Calculated properties

Sr3Al2Ge2 in Immm, dilute Ga solute; r²SCAN (remark: it replaces Ge; with a chemical potential of -1.37 eV for the replaced atom); heat of solution with respect to the pure elemental solute: -0.77 eV
monoclinic CsOH·3H$_2$O in P2$_1$/c, (001) surface, top layer CsH, then O, from the bulk band edges; r2SCAN+rVV10; EA: 0.1 eV
monoclinic KLYF (KLiYF$_5$) in P2$_1$/c, interstitial fluorine; r2SCAN with HSE06 band edges; transition level ε(+1/0) measured from the VBM: 0.78 eV; transition level ε(+1/0) measured down from the CBM: 8.78 eV; transition level ε(0/−1) measured from the VBM: 2.30 eV; transition level ε(0/−1) measured down from the CBM: 7.26 eV
tetragonal lanthanum aluminum germanide (LaAlGe) in I4$_1$md, Y in dilute solid solution; r²SCAN (remark: it replaces La); solution energy E$_{sol}$ at solute saturation: 0.19 eV; solute relaxation volume: -7.6 Å³ per solute atom
m-zirconia, substitutional hafnium impurity at the zirconium site paired with a substitutional silicon impurity at the zirconium site; HSE06; transition level ε(+1/0) measured from the VBM: 0.72 eV; transition level ε(+1/0) measured down from the CBM: 4.49 eV; transition level ε(0/−1) measured from the VBM: 4.71 eV; transition level ε(0/−1) measured down from the CBM: 0.50 eV
bixbyite indium oxide in Ia$\bar{3}$, substitutional carbon impurity at the oxygen site paired with hydrogen in an interstitial position; HSE06 (remark: the host may rearrange around C_O–H_i(+5); C_O–H_i(+5) may not be converged); metastable transition level ε(+6/+5) measured from the VBM: 1.14 eV; metastable transition level ε(+6/+5) measured down from the CBM: 1.46 eV; metastable transition level ε(+5/+4) measured from the VBM: 2.00 eV; metastable transition level ε(+5/+4) measured down from the CBM: 0.61 eV
monoclinic C$_8$H$_{16}$FeN$_4$Na$_2$O$_4$S$_2$ in P2$_1$/c, (10$\bar{1}$) surface, top layer 2 H (out of 3 H), then CH, a half-occupied layer of H$_6$O$_4$N$_2$, S, CN, C$_2$H, 3 H, Na$_2$Fe, H (out of 3 H) and CH; r2SCAN+rVV10; surface energy: 0.2 J/m^2
tetragonal CdBeTe$_2$ in I$\bar{4}$2d, substitutional nitrogen impurity at the tellurium site, in the growth environment that most promotes this defect; r2SCAN+rVV10 with HSE06 band edges; formation energy ΔE$_f$ with the Fermi level at the center of the bandgap: 2.49 eV
tetragonal tricalcium aluminate (Ca$_3$Al$_2$O$_6$) in I4/mmm, (101) surface, top layer AlO, then O, from the bulk band edges; HSE06; ionization potential (IP): 5.4 eV
SrBi2O4 in C2/m, interstitial O, in the growth that favours it most; r2SCAN+rVV10 with HSE06 band edges; formation energy ΔE$_f$ with the Fermi level at the center of the bandgap: 1.25 eV
RuSi$_{1-x}$Ge$_x$ (x = 0.75) in P2$_1$3, random mixed crystal; HSE06; theoretical band-gap energy: 0.6 eV
tetragonal ErPt$_2$Si$_2$ in P4/nmm, (112) surface, top layer PtSi, then Er$_2$Pt$_2$Si$_2$; r²SCAN; work function Φ: 4.3 eV